Computed values

Compound  Space group  Method  Result
monoclinic W4Te7S  Pm, monoclinic  r2SCAN+D3(BJ)  a-axis lattice constant 6.165 Å; lattice constant b 3.454 Å; unit-cell edge length c 14.17 Å; mass density 9.142 g cm⁻³; average nearest-neighbor distance ⟨dNN⟩ 2.688 Å; lattice parameter β (conventional cell) 91.22 deg
monoclinic HfZrSTeSe2  Pm, monoclinic  rev-vdW-DF2  calculated band gap Eg 0.00 eV